## gas-phase reaction CrO2(NEt2)2 → CrO2(NEt2) + NEt2
CCSD(T)//PBE0-D3(BJ) results
remark: not checked against measurements
reaction enthalpy for bond cleavage at 298 K: 254.6 kJ mol⁻¹

## F/Si(100)-(2×1) (1 ML, one F per dimer atom), Ga atom (in C2H6Ga; bonded to 2 C, and to Si of the surface) of reacted GaMe3 (split into C2H6Ga (on Si) and CH3 (on Si)), coverage 0.85 per nm²
HSE06 ΔSCF on r²SCAN+rVV10 geometries results
remark: its lab check passed, but had no case like this; its calibration, in a metal, may not carry over; other products may be lower
Ga 2p3/2 binding energy (referenced to the vacuum level of the adsorbate-free surface, calibrated to one measured line): 1122.86 eV

## bond cleavage in adsorbed CH₃CH₂CH₃ yielding CH₃CH₂CH₂* + H* on the Mo/Si termination of tetragonal MoSi₂(110)
optB88-vdW//rev-vdW-DF2 results
remark: not checked against measurements
reaction energy relative to isolated adsorbed species, without coadsorbate interactions: 0.32 eV

## amorphous multicomponent oxide with In, Ga and Zn cations in a mole ratio of 4:1:1, O atom (neighbours In at 2.10 Å (which has 5 O), In at 2.15 Å (5 O), In at 2.18 Å (4 O); 2.34 Å from the defect) at an O vacancy holding one H (charge -1; as H on metal; the missing O was bonded to 2 In, 1 Ga and 1 Zn; nearest metals Zn at 1.8 Å, In at 1.8 Å, Zn at 2.5 Å, In at 2.7 Å and In at 3.5 Å)
r²SCAN results
remark: not checked against measurements; a learned potential made the glass; it may ionize in a larger cell; metals trap two of the electrons, and in HSE06 such forms are almost never as stable as charge +1; without the cell's charged background, about 0.2 eV higher per unit of positive charge; with the core hole its sign may differ
initial-state contribution to the O 1s binding energy shift from the average over O atoms in the defect-free film: -0.51 eV
initial-state oxygen 1s core-electron binding energy minus that of the same atom without the defect: -0.86 eV